Simulation summary

At the PBEsol level, Zr4O2SbS (space group P-6m2) shows a formation enthalpy of -1.77 eV/atom.